Computed values

## C2H10N2OTe3W (space group P21/c)
DFT (LDA) results
remark: doubtful: it includes the strain energy of another functional's geometry
enthalpy of formation: -0.39 eV per atom

## Mg2ScNi9 (space group R-3m), -1% biaxial strain in the (0001) plane
DFT-r2SCAN results
strain perpendicular to the (0001) plane: 0.649 %

## Ta4FeIr3 (space group I4/mmm), with the lattice vectors of Hf4FeIr3
optB88-vdW results
electronic density of states near the Fermi level (within about 0.2 eV): 0.985 states/eV per atom
DOS spin polarization near EF: 2.00 %
maximum atom-resolved spin moment: 1.967 μ_B

## Mn4P3 (space group C2/m), 12 GPa
PBEsol+DMFT results
max. long-lived d moment (PM state): 1.830 μ_B
highest instantaneous on-site magnetic moment of the d electrons: 2.509 μ_B